Relaxed structures from a DFT study of interstitial O near the interface of SiO2 on the polar faces of 4H-SiC

They can include metastable forms and reference structures, such as a clean host or a free molecule. Learned potentials proposed many of the starting structures, and made any amorphous part.

A periodic cell (C91H8O64Si120, charge -1, net moment 1 μB), relaxed in r2SCAN:
283
Lattice="11.0972 0 0 -0.4268 11.089 0 -0.8096 0.6209 25.9901" pbc="T T T"
C 4.121 4.627 0.326
C 0.935 5.287 0.41
C 3.19 7.674 0.507
C 4.942 1.66 0.622
Si 2.736 5.849 0.628
C 10.86 0.137 0.75
C 7.958 1.061 0.741
C 1.906 2.407 0.748
C 6.166 6.883 0.651
C 8.29 9.045 0.692
C 2.328 10.576 0.727
C 10.018 3.075 0.754
C 7.042 3.915 0.769
C 9.189 6.082 0.788
C 0.199 8.308 0.777
C 5.312 9.831 0.773
Si 3.644 2.946 1.21
Si 6.593 2.204 1.348
Si 0.635 3.632 1.333
Si 5.726 5.149 1.254
Si 7.862 7.334 1.332
Si 4.873 8.091 1.3
Si 1.914 8.82 1.312
Si 7.039 10.339 1.264
Si 4.039 11.064 1.342
Si 1.474 0.685 1.366
Si 8.75 4.337 1.378
Si -0.178 6.572 1.351
Si 9.999 9.517 1.366
Si 9.643 1.394 1.478
O 2.42 5.582 2.187
C 1.476 0.683 3.249
C 6.592 2.171 3.236
C 3.615 2.938 3.167
C 0.635 3.641 3.247
C 5.717 5.135 3.173
C -0.191 6.578 3.246
C 7.881 7.331 3.217
C 4.878 8.082 3.199
C 1.914 8.804 3.222
C 10.007 9.538 3.248
C 7.038 10.325 3.185
C 4.035 11.057 3.23
C 9.606 1.409 3.318
C 8.743 4.374 3.255
C 2.751 5.856 3.528
Si 3.187 1.204 3.848
Si 5.304 3.41 3.833
Si 7.434 5.607 3.837
Si 6.593 8.582 3.822
Si 6.172 0.445 3.852
Si 0.217 1.921 3.901
Si 8.298 2.649 3.882
Si 10.459 4.861 3.878
Si 4.499 6.371 3.895
Si 9.596 7.808 3.856
Si 3.61 9.318 3.852
Si 0.628 10.039 3.865
Si 8.731 10.767 3.886
Si 2.33 4.087 3.965
Si 1.462 7.125 3.969
C 7.435 5.599 5.741
C 6.583 8.57 5.733
C 6.165 0.423 5.753
C 3.184 1.174 5.765
C 0.194 1.905 5.791
C 8.293 2.639 5.769
C 5.303 3.39 5.753
C 2.329 4.093 5.841
C 10.444 4.858 5.775
C 4.46 6.353 5.786
C 1.464 7.101 5.834
C 9.58 7.809 5.758
C 3.602 9.304 5.763
C 0.62 10.038 5.772
C 8.721 10.761 5.774
Si 1.478 0.678 6.401
Si 9.574 1.401 6.384
Si 6.581 2.146 6.378
Si 3.615 2.881 6.425
Si 0.621 3.624 6.419
Si 8.724 4.368 6.371
Si 5.731 5.113 6.383
Si 2.751 5.846 6.423
Si -0.237 6.586 6.403
Si 7.859 7.332 6.356
Si 4.883 8.079 6.392
Si 1.901 8.82 6.42
Si 10.008 9.536 6.39
Si 7.012 10.284 6.391
Si 4.033 11.028 6.391
C 7.858 7.339 8.244
C 1.476 0.68 8.301
C 9.573 1.399 8.266
C 6.579 2.134 8.271
C 3.617 2.886 8.321
C 0.628 3.632 8.294
C 8.724 4.364 8.26
C 5.727 5.116 8.268
C 2.755 5.851 8.318
C -0.227 6.588 8.278
C 4.884 8.077 8.288
C 1.905 8.815 8.309
C 10.008 9.542 8.285
C 7.012 10.287 8.292
C 4.033 11.029 8.299
Si 9.151 6.119 8.848
Si 7.872 0.924 8.923
Si 1.904 2.408 8.944
Si 10.027 3.113 8.873
Si 6.991 3.863 8.856
Si 4.032 4.615 8.942
Si 1.043 5.354 8.935
Si 6.161 6.84 8.903
Si 3.186 7.578 8.939
Si 0.192 8.311 8.917
Si 8.293 9.053 8.909
Si 5.307 9.795 8.935
Si 2.329 10.538 8.933
Si -0.668 11.274 8.915
Si 4.885 1.655 8.959
C 10.041 3.102 10.737
C 6.982 3.855 10.711
C 9.153 6.125 10.7
C 7.875 0.93 10.842
C 4.035 4.618 10.849
C 1.045 5.351 10.846
C 6.163 6.838 10.806
C 3.189 7.579 10.846
C 0.189 8.305 10.81
C 8.292 9.053 10.81
C 5.307 9.793 10.844
C 2.324 10.536 10.824
C -0.671 11.281 10.813
C 4.881 1.655 10.889
C 1.903 2.417 10.852
Si 8.726 4.362 11.133
Si 1.467 0.683 11.429
Si 5.769 5.098 11.414
Si -0.266 6.57 11.42
Si 7.878 7.307 11.41
Si 1.891 8.81 11.438
Si 10.008 9.55 11.414
Si 9.584 1.432 11.471
Si 6.603 2.171 11.472
Si 3.6 2.907 11.517
Si 0.596 3.628 11.478
Si 2.76 5.853 11.475
Si 4.899 8.068 11.482
Si 7.018 10.286 11.456
Si 4.019 11.005 11.496
C 8.732 4.344 12.859
C 1.471 0.681 13.29
C 5.81 5.084 13.297
C -0.292 6.54 13.323
C 7.895 7.277 13.31
C 1.871 8.801 13.315
C 10.009 9.566 13.288
C 7.017 10.283 13.349
C 6.615 2.18 13.41
C 0.559 3.63 13.433
C 2.777 5.864 13.383
C 4.914 8.059 13.43
C 4.014 10.983 13.419
C 9.579 1.457 13.455
C 3.577 2.923 13.482
Si 7.629 5.446 13.832
Si 8.35 2.881 13.917
Si 10.191 4.799 13.883
Si 4.548 6.302 13.946
Si 1.413 7.077 13.919
Si 9.59 7.822 13.869
Si 0.611 10.049 13.908
Si 6.163 0.429 13.98
Si 3.158 1.151 13.98
Si 0.22 1.879 14.013
Si 5.341 3.415 13.982
Si 6.657 8.531 13.986
Si 3.55 9.22 14.048
Si 8.723 10.784 13.953
Si 2.243 4.197 14.055
C 8.715 4.413 15.184
H 1.252 7.152 15.366
O 9.534 7.954 15.504
O 6.037 0.417 15.597
O 2.957 1.03 15.615
O 5.493 3.621 15.621
O 4.776 6.164 15.58
O 6.981 8.569 15.623
O 0.666 10.215 15.558
O 8.727 10.526 15.59
O 0.427 1.664 15.68
O 1.999 4.473 15.676
O 3.318 8.944 15.668
Si 1.531 0.548 16.241
Si 8.48 9.013 16.153
H 8.696 4.455 16.269
Si 5.175 4.913 16.543
H 10.391 1.734 17.09
Si 2.39 5.128 17.11
O 2.427 6.745 17.118
Si 3.078 8.236 17.12
Si 6.215 0.73 17.154
O 7.434 1.777 17.307
O 3.872 4.574 17.442
O 6.268 5.273 17.674
O 8.748 8.956 17.722
O 4.879 1.424 17.77
O 4.549 8.153 17.775
O 1.229 11.503 17.843
O 10 1.51 17.948
O 6.091 10.388 17.87
O 2.104 9.102 18.083
O 1.474 4.559 18.315
Si 8.592 2.138 18.376
O 8.714 3.759 18.512
Si 5.575 9.048 18.629
O 8.939 6.465 18.695
Si 8.385 7.972 18.947
Si 1.474 10.318 18.949
O 6.772 8.051 19.059
Si 4.548 2.195 19.161
O 2.985 2.586 19.27
Si 5.878 5.019 19.269
O 5.486 3.462 19.421
Si 8.698 5.059 19.481
Si 1.864 3.68 19.635
O 0.048 10.002 19.627
O 8.135 1.434 19.761
H 4.831 5.912 19.754
O 4.817 9.538 19.951
O 7.228 5.209 20.145
O 0.516 2.961 20.174
O 2.484 10.655 20.193
O 4.943 1.148 20.319
O 9.049 8.559 20.283
O 9.806 4.847 20.63
Si 4.045 10.74 20.68
O 2.409 4.645 20.844
Si 10.086 9.68 20.806
Si 8.65 1.147 21.262
Si -0.521 3.571 21.276
O 9.237 10.97 21.284
O 9.508 2.454 21.702
O 1.002 6.663 21.754
O -0.213 9.034 22.055
O 7.335 0.911 22.189
Si 1.637 5.223 22.156
O 4.545 10.601 22.211
O 0.408 4.178 22.475
Si 0.154 7.628 22.744
O 9.857 6.852 23.123
Si 5.62 11.489 23.06
O 2.575 5.468 23.445
O 5.178 1.501 23.806
O 8.643 4.464 24.025
O 1.144 7.913 24.009
O 4.253 3.688 24.106
O 5.131 6.045 24.193
O 3.955 8.239 24.188
O 6.695 8.287 24.233
O 2.351 10.181 24.217
O 9.714 2.069 24.299
Si 9.423 5.881 24.348
O 8.727 10.405 24.321
O 6.184 10.673 24.315
O -0.005 11.321 24.302
O 2.613 1.657 24.358
Si 3.785 5.153 24.494
Si 4.095 2.227 24.729
Si 2.456 8.637 24.672
Si 5.332 7.554 24.765
Si 7.341 9.69 24.833
Si 1.497 11.376 24.874
Si 9.628 11.675 24.88
Si 8.737 3.155 25.027
O -0.268 5.522 25.068
O 7.395 2.171 25.323
O 8.492 6.789 25.317
H 1.015 3.038 25.642
H 6.272 4.513 25.665
H -0.629 8.908 25.671
H 4.475 10.47 25.67

A periodic cell (C91H8O64Si120, charge -2), relaxed in r2SCAN:
283
Lattice="11.0972 0 0 -0.4268 11.089 0 -0.8096 0.6209 25.9901" pbc="T T T"
C 1.948 2.368 0.405
C 9.85 3.068 0.549
Si 0.583 3.7 0.472
C 4.054 4.675 0.52
C 4.933 1.643 0.631
C 10.83 0.169 0.74
C 6.148 6.885 0.719
C 3.155 7.641 0.674
C 8.265 9.057 0.714
C 2.296 10.587 0.742
C 7.91 1.033 0.773
C 6.997 3.918 0.814
C 9.208 6.059 0.778
C 0.168 8.322 0.828
C 5.287 9.828 0.793
C 1.048 5.382 0.94
Si 3.58 2.931 1.157
Si 2.702 5.862 1.238
Si 1.446 0.772 1.308
Si 8.739 4.327 1.347
Si 5.714 5.155 1.315
Si 7.877 7.325 1.325
Si 4.858 8.102 1.345
Si 1.878 8.848 1.35
Si 7.013 10.339 1.292
Si 4.011 11.065 1.346
Si 9.63 1.46 1.435
Si 6.574 2.197 1.369
Si -0.167 6.554 1.421
Si 9.985 9.548 1.371
O 0.539 3.043 2.216
C 3.595 2.937 3.13
C 1.473 0.713 3.235
C 8.75 4.385 3.247
C 5.732 5.152 3.222
C 2.817 5.912 3.216
C 7.885 7.351 3.228
C 4.89 8.116 3.238
C 1.905 8.844 3.247
C 7.03 10.345 3.209
C 4.027 11.073 3.24
C 9.594 1.447 3.307
C 6.582 2.189 3.258
C -0.242 6.649 3.318
C 9.996 9.581 3.263
C 0.641 3.678 3.477
Si 3.168 1.223 3.836
Si 5.292 3.424 3.829
Si 7.454 5.622 3.84
Si 6.602 8.603 3.832
Si 6.163 0.464 3.858
Si 0.211 1.937 3.918
Si 8.305 2.674 3.882
Si 2.378 4.202 3.852
Si 10.436 4.926 3.904
Si 4.473 6.393 3.865
Si 1.499 7.103 3.858
Si 9.587 7.859 3.887
Si 3.606 9.344 3.863
Si 0.625 10.077 3.862
Si 8.728 10.813 3.88
C 6.598 8.597 5.747
C 6.169 0.449 5.763
C 3.182 1.209 5.764
C 0.194 1.898 5.83
C 8.303 2.666 5.781
C 5.31 3.414 5.751
C 2.361 4.164 5.778
C 10.444 4.892 5.8
C 7.454 5.627 5.753
C 4.478 6.385 5.774
C 1.498 7.108 5.773
C 9.582 7.852 5.788
C 3.613 9.337 5.773
C 0.626 10.062 5.779
C 8.723 10.794 5.781
Si 1.479 0.696 6.408
Si 9.583 1.425 6.394
Si 6.589 2.172 6.371
Si 3.616 2.925 6.395
Si 0.642 3.648 6.375
Si 8.736 4.394 6.377
Si 5.742 5.143 6.367
Si 2.774 5.882 6.396
Si -0.214 6.618 6.377
Si 7.872 7.36 6.364
Si 4.896 8.104 6.382
Si 1.909 8.831 6.388
Si 10.012 9.571 6.394
Si 7.02 10.311 6.39
Si 4.035 11.062 6.387
C 1.488 0.697 8.314
C 9.577 1.42 8.28
C 6.587 2.156 8.272
C 3.621 2.913 8.307
C 0.649 3.656 8.275
C 8.735 4.386 8.27
C 5.737 5.137 8.264
C 2.768 5.876 8.306
C -0.208 6.616 8.268
C 7.868 7.36 8.254
C 4.894 8.099 8.288
C 1.913 8.83 8.296
C 10.017 9.57 8.295
C 7.02 10.31 8.298
C 4.04 11.052 8.3
Si 7 3.884 8.85
Si 9.169 6.142 8.837
Si 7.879 0.947 8.923
Si 4.89 1.68 8.945
Si 1.915 2.429 8.932
Si 10.046 3.135 8.86
Si 4.041 4.637 8.927
Si 1.059 5.375 8.917
Si 6.171 6.86 8.897
Si 3.195 7.599 8.927
Si 0.204 8.333 8.909
Si 8.303 9.075 8.907
Si 5.316 9.816 8.929
Si 2.338 10.552 8.926
Si -0.658 11.297 8.917
C 10.058 3.119 10.732
C 6.992 3.87 10.709
C 9.168 6.143 10.695
C 7.884 0.946 10.845
C 4.046 4.633 10.845
C 1.059 5.367 10.839
C 6.173 6.853 10.804
C 3.2 7.595 10.842
C 0.201 8.322 10.81
C 8.303 9.069 10.812
C 5.318 9.81 10.843
C 2.335 10.549 10.823
C -0.66 11.299 10.82
C 4.889 1.674 10.886
C 1.915 2.433 10.85
Si 8.74 4.378 11.119
Si 1.48 0.699 11.426
Si 5.779 5.115 11.404
Si -0.25 6.586 11.408
Si 7.889 7.323 11.4
Si 1.904 8.824 11.434
Si 10.02 9.568 11.41
Si 9.594 1.449 11.467
Si 6.613 2.186 11.466
Si 3.609 2.923 11.511
Si 0.611 3.645 11.469
Si 2.772 5.869 11.466
Si 4.909 8.085 11.475
Si 7.029 10.302 11.452
Si 4.028 11.022 11.49
C 8.747 4.357 12.847
C 1.485 0.695 13.29
C 5.824 5.098 13.291
C -0.277 6.553 13.316
C 7.909 7.29 13.303
C 1.886 8.816 13.314
C 10.023 9.578 13.287
C 7.032 10.295 13.346
C 6.628 2.192 13.408
C 0.573 3.644 13.432
C 2.793 5.879 13.38
C 4.928 8.074 13.425
C 4.025 10.999 13.417
C 9.592 1.471 13.461
C 3.592 2.936 13.484
Si 7.645 5.458 13.818
Si 8.364 2.898 13.906
Si 10.204 4.813 13.871
Si 4.564 6.317 13.94
Si 1.428 7.091 13.913
Si 9.605 7.833 13.863
Si 0.625 10.062 13.905
Si 6.177 0.439 13.973
Si 3.17 1.162 13.987
Si 0.236 1.891 14.017
Si 5.357 3.429 13.981
Si 6.671 8.543 13.98
Si 3.566 9.235 14.047
Si 8.737 10.794 13.955
Si 2.26 4.211 14.051
C 8.728 4.429 15.173
H 1.263 7.165 15.36
O 9.55 7.957 15.498
O 6.058 0.404 15.589
O 2.965 1.032 15.624
O 5.521 3.638 15.617
O 4.81 6.182 15.573
O 6.997 8.57 15.617
O 0.675 10.22 15.555
O 8.74 10.526 15.591
O 0.446 1.672 15.682
O 2.019 4.486 15.671
O 3.341 8.963 15.67
Si 8.495 9.012 16.154
Si 1.538 0.547 16.253
H 8.708 4.469 16.259
Si 5.207 4.932 16.539
Si 6.245 0.708 17.146
H 10.42 1.746 17.086
Si 2.42 5.142 17.102
O 2.453 6.758 17.095
Si 3.099 8.248 17.12
O 7.465 1.751 17.293
O 3.902 4.594 17.43
O 6.301 5.289 17.668
O 8.767 8.934 17.721
O 4.909 1.401 17.756
O 4.565 8.156 17.784
O 10.026 1.482 17.93
O 6.123 10.366 17.859
O 1.215 11.479 17.855
O 2.117 9.098 18.084
O 1.514 4.579 18.31
Si 8.618 2.097 18.375
O 8.724 3.719 18.507
Si 5.603 9.039 18.639
O 8.961 6.429 18.668
Si 8.41 7.935 18.94
Si 1.483 10.3 18.971
Si 4.59 2.184 19.144
O 6.796 8.03 19.054
O 3.035 2.594 19.227
Si 5.921 5.009 19.264
O 5.542 3.445 19.38
Si 8.736 5.025 19.472
Si 1.918 3.685 19.62
O 8.17 1.355 19.74
O 0.092 9.941 19.697
H 4.867 5.886 19.759
O 4.858 9.543 19.962
O 0.568 2.928 20.09
O 7.269 5.194 20.14
O 2.517 10.66 20.182
O 4.979 1.145 20.307
O 9.08 8.496 20.278
O 9.858 4.799 20.597
Si 4.07 10.743 20.687
O 2.47 4.635 20.833
Si -0.984 9.593 20.865
Si -0.459 3.51 21.219
Si 8.688 1.084 21.252
O 9.255 10.893 21.302
O 9.573 2.389 21.629
O 1.004 6.606 21.762
O -0.254 8.91 22.131
O 7.36 0.871 22.16
Si 1.671 5.18 22.162
O 4.537 10.616 22.224
O 0.498 4.067 22.394
Si 0.126 7.487 22.815
Si 5.634 11.51 23.053
O 9.874 6.645 23.15
O 2.55 5.463 23.478
O 5.232 1.619 23.696
O 8.289 4.385 23.895
O 1.084 7.729 24.104
O 9.441 1.97 24.219
O 4.096 3.696 24.249
O 2.744 1.448 24.286
Si 9.392 5.592 24.31
O 5.056 6.006 24.313
O 3.875 8.181 24.307
O 6.652 8.249 24.313
O 2.166 9.998 24.289
O 8.716 10.344 24.342
O 6.158 10.659 24.3
O -0.043 11.429 24.299
Si 3.666 5.178 24.636
Si 4.123 2.182 24.729
O -0.434 4.73 24.776
Si 2.349 8.481 24.812
Si 8.458 3.093 24.909
Si 5.279 7.524 24.85
Si 7.31 9.675 24.859
Si 1.459 11.305 24.886
Si 9.561 11.679 24.87
O 7.167 2.094 25.33
O 8.611 6.633 25.32
H 1.387 2.743 25.359
H 6.206 4.529 25.709
H -0.658 8.876 25.723
H 4.449 10.446 25.689

A periodic cell (C91H8O64Si120, charge +1, net moment 1 μB), relaxed in r2SCAN:
283
Lattice="11.0972 0 0 -0.4268 11.089 0 -0.8096 0.6209 25.9901" pbc="T T T"
C 10.813 3.754 0.262
C 9.616 3.008 0.457
C 4.032 4.69 0.549
C 4.959 1.631 0.643
C 10.854 0.164 0.711
C 7.859 0.999 0.745
C 9.207 6.029 0.742
C 6.158 6.892 0.701
C 3.164 7.67 0.658
C 8.267 9.051 0.69
C 2.293 10.601 0.731
C 2.017 2.453 0.797
C 6.923 3.921 0.816
C 0.201 8.292 0.771
C 5.279 9.829 0.777
O 1.248 5.534 1.079
Si 3.727 2.917 1.273
Si 5.709 5.184 1.34
Si 2.892 5.972 1.317
Si 7.87 7.344 1.342
Si 4.887 8.121 1.348
Si 9.985 9.536 1.348
Si 6.997 10.316 1.291
Si 1.461 0.725 1.367
Si 9.579 1.381 1.38
Si 6.572 2.183 1.393
Si 8.626 4.334 1.366
Si -0.202 6.606 1.412
Si 1.894 8.871 1.355
Si 4.019 11.064 1.355
Si 0.958 3.797 1.473
C 1.483 0.713 3.242
C 9.613 1.446 3.244
C 3.664 2.936 3.192
C 8.756 4.376 3.233
C 5.748 5.156 3.23
C 2.829 5.902 3.208
C 7.897 7.348 3.223
C 4.9 8.111 3.231
C 1.915 8.846 3.234
C 10.016 9.563 3.23
C 7.041 10.339 3.195
C 4.04 11.065 3.236
C 6.6 2.183 3.263
C 0.675 3.682 3.266
C -0.208 6.609 3.253
Si 6.614 8.605 3.849
Si 6.178 0.457 3.874
Si 3.203 1.212 3.867
Si 0.223 1.936 3.882
Si 8.313 2.66 3.882
Si 5.341 3.426 3.885
Si 2.412 4.172 3.883
Si 10.454 4.888 3.877
Si 7.465 5.626 3.861
Si 4.504 6.395 3.895
Si 1.518 7.118 3.87
Si 9.596 7.848 3.878
Si 3.623 9.343 3.879
Si 0.629 10.071 3.877
Si 8.743 10.8 3.868
C 7.469 5.625 5.748
C 6.613 8.595 5.742
C 6.184 0.445 5.76
C 3.202 1.206 5.764
C 0.215 1.938 5.763
C 8.318 2.661 5.761
C 5.336 3.416 5.77
C 2.372 4.16 5.763
C 10.462 4.884 5.754
C 4.487 6.383 5.773
C 1.508 7.106 5.754
C 9.606 7.842 5.758
C 3.625 9.334 5.768
C 0.638 10.067 5.767
C 8.745 10.796 5.754
Si 1.495 0.706 6.402
Si 9.599 1.43 6.384
Si 6.609 2.165 6.392
Si 3.639 2.92 6.414
Si 0.655 3.661 6.386
Si 8.749 4.388 6.379
Si 5.759 5.143 6.392
Si 2.787 5.884 6.41
Si -0.201 6.611 6.378
Si 7.888 7.358 6.372
Si 4.91 8.106 6.4
Si 1.923 8.835 6.4
Si 10.027 9.569 6.396
Si 7.038 10.311 6.399
Si 4.053 11.056 6.406
C -0.196 6.608 8.249
C 7.883 7.359 8.243
C 1.494 0.702 8.29
C 9.598 1.419 8.255
C 6.603 2.153 8.269
C 3.633 2.913 8.302
C 0.661 3.656 8.26
C 8.751 4.383 8.251
C 5.75 5.14 8.265
C 2.778 5.873 8.296
C 4.907 8.097 8.284
C 1.923 8.827 8.285
C 10.028 9.565 8.278
C 7.036 10.309 8.288
C 4.053 11.05 8.296
Si 9.18 6.139 8.84
Si 7.896 0.944 8.928
Si 1.927 2.428 8.938
Si 10.058 3.132 8.863
Si 7.014 3.883 8.857
Si 4.054 4.636 8.94
Si 1.069 5.373 8.925
Si 6.185 6.86 8.909
Si 3.207 7.597 8.936
Si 0.213 8.329 8.91
Si 8.316 9.073 8.914
Si 5.33 9.815 8.939
Si 2.347 10.553 8.926
Si -0.646 11.294 8.917
Si 4.904 1.678 8.958
C 10.068 3.116 10.722
C 7.003 3.869 10.704
C 9.178 6.139 10.686
C 7.897 0.943 10.836
C 1.923 2.431 10.842
C 4.055 4.631 10.842
C 1.068 5.364 10.831
C 6.184 6.852 10.801
C 3.209 7.591 10.837
C 0.208 8.317 10.798
C 8.313 9.066 10.806
C 5.327 9.808 10.84
C 2.341 10.547 10.811
C -0.651 11.296 10.807
C 4.898 1.672 10.881
Si 8.75 4.375 11.124
Si 1.488 0.697 11.428
Si 5.79 5.113 11.412
Si -0.242 6.582 11.414
Si 7.9 7.32 11.408
Si 1.911 8.821 11.434
Si 10.029 9.564 11.412
Si 9.605 1.446 11.472
Si 6.625 2.183 11.471
Si 3.617 2.92 11.52
Si 0.619 3.642 11.475
Si 2.78 5.865 11.476
Si 4.919 8.082 11.485
Si 7.039 10.3 11.458
Si 4.035 11.019 11.495
C 8.755 4.354 12.847
C 1.491 0.692 13.284
C 5.832 5.094 13.291
C -0.27 6.55 13.312
C 7.917 7.287 13.301
C 1.891 8.812 13.306
C 10.03 9.575 13.28
C 7.037 10.294 13.345
C 6.636 2.188 13.403
C 0.58 3.64 13.427
C 2.798 5.874 13.381
C 4.934 8.069 13.426
C 4.029 10.994 13.412
C 9.6 1.467 13.451
C 3.598 2.932 13.481
Si 7.653 5.454 13.822
Si 8.371 2.894 13.906
Si 10.211 4.809 13.874
Si 4.57 6.311 13.949
Si 1.434 7.089 13.916
Si 9.613 7.831 13.865
Si 0.631 10.058 13.903
Si 6.179 0.436 13.976
Si 3.176 1.158 13.989
Si 0.241 1.887 14.018
Si 5.363 3.424 13.984
Si 6.678 8.54 13.985
Si 3.568 9.229 14.05
Si 8.744 10.791 13.954
Si 2.263 4.206 14.062
C 8.735 4.424 15.172
H 1.266 7.164 15.361
O 9.56 7.959 15.496
O 0.679 10.216 15.55
O 6.04 0.416 15.588
O 2.966 1.028 15.623
O 5.525 3.625 15.616
O 4.808 6.166 15.579
O 7.008 8.571 15.618
O 8.75 10.528 15.588
O 0.444 1.665 15.679
O 2.009 4.472 15.68
O 3.328 8.945 15.664
Si 8.507 9.015 16.154
Si 1.538 0.542 16.251
H 8.715 4.464 16.258
Si 5.2 4.913 16.545
Si 6.231 0.71 17.149
H 10.416 1.726 17.098
Si 2.413 5.121 17.118
O 2.442 6.735 17.102
Si 3.083 8.229 17.117
O 7.454 1.755 17.287
O 3.896 4.565 17.435
O 6.292 5.264 17.68
O 8.78 8.938 17.723
O 4.902 1.398 17.786
O 4.553 8.144 17.771
O 6.116 10.363 17.848
O 10.02 1.482 17.947
O 1.206 11.472 17.855
O 2.094 9.079 18.079
O 1.52 4.566 18.349
Si 8.606 2.102 18.365
O 8.722 3.72 18.518
Si 5.599 9.026 18.612
O 8.965 6.428 18.673
Si 8.405 7.933 18.928
O 6.792 8.019 19.031
Si 1.47 10.286 18.96
Si 4.584 2.174 19.176
O 3.027 2.583 19.295
Si 5.903 5.001 19.273
O 5.53 3.437 19.427
Si 8.716 5.031 19.47
O 8.145 1.368 19.738
Si 1.903 3.67 19.657
O 0.08 9.946 19.713
H 4.846 5.88 19.763
O 4.861 9.521 19.946
O 7.254 5.202 20.149
O 0.551 2.932 20.164
O 2.505 10.632 20.179
O 4.968 1.123 20.34
O 9.059 8.492 20.285
O 9.82 4.807 20.627
Si 4.058 10.708 20.661
Si 10.078 9.606 20.849
O 2.417 4.612 20.911
Si 8.651 1.09 21.238
Si -0.511 3.517 21.246
O 9.216 10.896 21.318
O 9.528 2.39 21.671
O 0.976 6.611 21.827
O 7.325 0.891 22.174
Si 1.605 5.161 22.205
O -0.309 8.928 22.155
O 4.523 10.546 22.211
O 0.383 4.104 22.489
Si 0.078 7.517 22.816
Si 5.583 11.487 23.009
O 9.815 6.653 23.169
O 2.457 5.418 23.568
O 5.112 1.558 23.655
O 8.176 4.356 23.837
O 9.32 1.949 24.23
Si 9.127 5.662 24.23
O 1.01 7.762 24.155
O 4.168 3.724 24.305
O 5.021 6.035 24.304
O 3.84 8.203 24.296
O 6.602 8.289 24.261
O 2.15 10.053 24.288
O 8.71 10.326 24.336
O 6.141 10.705 24.306
O -0.069 11.478 24.273
O 2.638 1.586 24.375
Si 3.653 5.186 24.633
Si 4.105 2.197 24.728
Si 8.241 3.017 24.813
Si 5.254 7.554 24.818
Si 2.321 8.523 24.774
Si 7.276 9.694 24.822
Si 9.533 11.673 24.832
Si 1.427 11.361 24.869
O -0.739 4.963 25.062
O 6.97 2.069 25.303
O 8.347 6.638 25.283
H 1.106 3.14 25.696
H 6.136 4.534 25.713
H -0.626 8.895 25.665
H 4.447 10.45 25.673
